Computed values

Task: estimate the B2GP-PLYP-D3(BJ)//ωB97X-D3(BJ) result for gaseous Mo(C2H4)⁻ (quartet, anion of: (ethylene)molybdenum) (remark: a ground state's spin is unsure).
Answer: ΔE(quartet → sextet) excluding zero-point energy 0.06 eV

Q: What does r2SCAN-D4//ωB97X-D3(BJ) give for gaseous RuCl4⁻ (quartet, anion of: ruthenium tetrachloride)?
A: The ΔE(quartet → sextet) excluding zero-point energy is 0.18 eV and the ΔE$_{elec}$ (doublet − quartet) is 0.64 eV.

Task: estimate the ωB97M-V//ωB97X-D3(BJ) result for gaseous NbMe⁻ (quartet, anion of: methylniobium) (remark: a ground state's spin is unsure).
Answer: ΔE(quartet → sextet) excluding zero-point energy 0.22 eV

Task: estimate the B2GP-PLYP-D3(BJ)//ωB97X-D3(BJ) result for gaseous FeCp(OH)⁺ (quartet, cation of: (cyclopentadienyl)(hydroxo)iron) (remark: a ground state's spin is unsure).
Answer: ΔE(quartet → sextet) excluding zero-point energy -0.14 eV and ΔE$_{elec}$ (doublet − quartet) 0.29 eV